Calculated properties

When AlFeSc [Cmcm, No. 63] is calculated with r2SCAN meta-GGA, the D_calc is 4.37 g/cm3, the E_compound − E_competing phases is 0 meV per atom, the cohesive energy per atom is 4.47 eV atom⁻¹ and the DOS at E_F is 0.58 per eV per atom.